## monoclinic Co5Fe2Ni5 (space group C2/m), under biaxial strain of +0.5% in the (010) plane
EAM (force field) results
strain energy E_s: 0.252 meV/atom
mean biaxial stress (tension positive): 0.683 GPa

## tetragonal CoPt7 (space group I4/mmm), +1.6% equibiaxial strain in (001), other strain components zero
EAM (force field) results
strain energy E_s: 13.71 meV/atom
mean biaxial stress (tension positive): 9.059 GPa

## cubic ordered Cs0.5Rb0.5VN2 (space group F-43m), -3.6% equibiaxial strain in (001), other strain components zero
MS-PBEl results
strain energy E_s: 37.01 meV/atom
mean biaxial stress (tension positive): -9.358 GPa

## trigonal Cd2S2TeZn (space group P3m1), +1.5% uniaxial deformation along [1-100]
r²SCAN results
strain energy E_s: 0.809 meV/atom
uniaxial stress (tension positive): 0.722 GPa

## trigonal Hf2SSe5Ti (space group P3m1), under biaxial strain of +1.5% in the (0001) plane
r2SCAN+D3(BJ) results
strain energy E_s: 4.559 meV/atom
mean biaxial stress (tension positive): 2.162 GPa

## Mn2FeCo (space group Amm2), -1% biaxial strain in the (001) plane
PET-MAD-S 1.6 (machine-learned potential) results
strain energy E_s: 3.023 meV/atom
mean biaxial stress (tension positive): -4.896 GPa

## tetragonal B2Ce3N3Ni2 (space group I4/mmm), +1% equibiaxial strain in (001), other strain components zero
PET-OMat-S (machine-learned potential) results
strain energy E_s: 2.846 meV/atom
mean biaxial stress (tension positive): 3.448 GPa

## monoclinic ordered Ge2.5Si1.5C3 (space group Cm), under biaxial strain of +2% in the (001) plane
GGA-PBEsol results
remark: doubtful: two programs disagree under PBEsol
strain energy E_s: 8.173 meV/atom

## orthorhombic GePbSe4Sr (space group Ama2), shear strain of +1.2% between the [100] and [010] directions
PET-OMat-S (machine-learned potential) results
strain energy E_s: -0.341 meV/atom
shear stress σ_s: -0.046 GPa

## monoclinic O6Pd2SeTe (space group Cm), +2% uniaxial deformation along [010], cell otherwise fixed
rVV10 results
strain energy E_s: 2.581 meV/atom
uniaxial stress (tension positive): 2.659 GPa

## 2H-AlCuO2 (space group P63/mmc), +1.5% equibiaxial strain in (10-10), other strain components zero
rigid-ion Morse (force field) results
strain energy E_s: 7.565 meV/atom
mean biaxial stress (tension positive): 7.827 GPa

## orthorhombic ordered Sc0.2Al0.8N (space group Immm), -3.6% equibiaxial strain in (001), other strain components zero
GGA-PBEsol results
remark: doubtful: two programs disagree under PBEsol
strain energy E_s: 50.43 meV/atom

## PtAuAg2 (space group R-3m), -2.4% uniaxial strain along [0001]
PET-MAD-S 1.6 (machine-learned potential) results
strain energy E_s: 4.426 meV/atom
uniaxial stress (tension positive): -3.524 GPa

## monoclinic AlCuPt2W2 (space group P21/m), under biaxial strain of -3% in the (001) plane
PET-OMAD-S (machine-learned potential) results
strain energy E_s: 29.49 meV/atom
mean biaxial stress (tension positive): -11.90 GPa

## trigonal Al5GaP6 (space group P31m), +1% uniaxial deformation along [11-20]
GFN1-xTB (tight binding) results
strain energy E_s: 0.692 meV/atom
uniaxial stress (tension positive): 0.999 GPa

## HfSn2S2Se4 (space group Cm), +0.8% uniaxial strain along [010]
rev-vdW-DF2 results
strain energy E_s: 0.485 meV/atom
uniaxial stress (tension positive): 0.798 GPa

## MgZn6Se5Te2 (space group R3m), +1.6% biaxial strain in the (0001) plane, other dimensions held
PET-OMAD-S (machine-learned potential) results
strain energy E_s: 4.816 meV/atom
mean biaxial stress (tension positive): 1.907 GPa

## LuGaB2O6 (space group R-3), +3% biaxial strain in the (0001) plane
GGA-PBEsol results
remark: doubtful: two programs disagree under PBEsol
strain energy E_s: 19.38 meV/atom

## trigonal GeSi2 (space group P-3m1), under biaxial strain of -1.2% in the (0001) plane
Tersoff (force field) results
strain energy E_s: 3.911 meV/atom
mean biaxial stress (tension positive): -2.540 GPa

## CsRbK2Sr4Bi4 (space group I4mm), +0.8% biaxial strain in the (001) plane
PET-OMAD-S+D3(BJ) (machine-learned potential) results
strain energy E_s: 0.375 meV/atom
mean biaxial stress (tension positive): 0.169 GPa

## B2PAs (space group P3m1), -1.2% biaxial strain in the (0001) plane
GGA-PBEsol results
strain energy E_s: 5.040 meV/atom
mean biaxial stress (tension positive): -5.392 GPa

## monoclinic Ag2Co2Ir3 (space group Cm), under biaxial strain of +1.6% in the (001) plane
r²SCAN results
remark: doubtful
strain energy E_s: 4.852 meV/atom
mean biaxial stress (tension positive): 3.341 GPa

## orthorhombic LaSn (space group Cmcm), shear strain of +1.5% between the [100] and [010] directions
SevenNet-0 (machine-learned potential) results
strain energy E_s: 0.212 meV/atom
shear stress σ_s: 0.141 GPa

## simple cubic Si, under biaxial strain of +2.25% in the (001) plane
PET-MAD-S 1.6 (machine-learned potential) results
strain energy E_s: 12.37 meV/atom
mean biaxial stress (tension positive): 5.278 GPa

## monoclinic CdO7Si2Zr (space group C2), -4.5% uniaxial deformation along [100]
GGA-PBEsol results
strain energy E_s: 14.33 meV/atom
uniaxial stress (tension positive): -7.967 GPa

## orthorhombic Ag3AsS4 (space group Pmn21), under biaxial strain of +2% in the (100) plane
GGA-PBEsol results
strain energy E_s: 4.588 meV/atom
mean biaxial stress (tension positive): 1.722 GPa

## tetragonal Sn3U (space group P4/mmm), under biaxial strain of +3% in the (110) plane
SevenNet-0 (machine-learned potential) results
strain energy E_s: 12.62 meV/atom
mean biaxial stress (tension positive): 2.780 GPa

## tetragonal RhRuZr6 (space group I4/mmm), under biaxial strain of -3.6% in the (001) plane
PET-MAD-S 1.6 (machine-learned potential) results
strain energy E_s: 18.45 meV/atom
mean biaxial stress (tension positive): -3.796 GPa

## Si3Ge6C (space group R3m), +2% uniaxial strain along [0001]
PET-OMat-S (machine-learned potential) results
strain energy E_s: 3.880 meV/atom
uniaxial stress (tension positive): 3.042 GPa

## tetragonal CCrFe2Sn (space group P4/mmm), under biaxial strain of +1% in the (001) plane
rVV10 results
strain energy E_s: 2.623 meV/atom
mean biaxial stress (tension positive): 3.687 GPa

## tetragonal CrPt12Zn3 (space group P4/mmm), under biaxial strain of -1.5% in the (001) plane
PET-OMat-S (machine-learned potential) results
strain energy E_s: 4.446 meV/atom
mean biaxial stress (tension positive): -3.412 GPa

## trigonal Br6SbSnTl (space group P312), under biaxial strain of -2.4% in the (0001) plane
GGA-PBEsol results
strain energy E_s: 2.860 meV/atom
mean biaxial stress (tension positive): -0.492 GPa